## Gd2Fe12P7 (P-6)
PBE+U results
magnetization M: 0.70 Bohr magnetons per atom

## VSn2S6, sheet, +1% biaxial strain in its plane
DFT-LDA results
magnetization M: 0.10 Bohr magnetons per atom

## ReSeTe (P-3m1)
HSE03 results
magnetization M: 0.33 Bohr magnetons per atom

## thortveitite-type Cu2As2O7
DFT (PBEsol) results
magnetization M: 0.16 Bohr magnetons per atom

## V2WMoTe8 (P3m1), (0001) biaxial strain, ε = -0.5%
revTPSS results
magnetization M: 0.15 Bohr magnetons per atom

## RbMnCrF6 (Imma)
PBE+U results
magnetization M: 0.89 Bohr magnetons per atom

## MnVSb2Br2 (Pm)
DFT (PBEsol) results
magnetization M: 0.69 Bohr magnetons per atom

## MnPdNi2 (I4/mmm)
SCAN results
magnetization M: 1.38 Bohr magnetons per atom